When Be3 In1 (space group P6̄m2) is calculated with DFT (PBEsol), the density is 4.449 g/cm³, the mean distance to the nearest neighbour is 2.380 Å, the lattice constant a is 2.833 Å, the lattice constant c is 7.618 Å and the mean distance from the In site to its 12 nearest neighbours is 2.821 Å.
When TaNb3VN5 (space group R3m) (at 2 GPa) is calculated with DFT (PBEsol), the volume is 10.0 Å³/atom.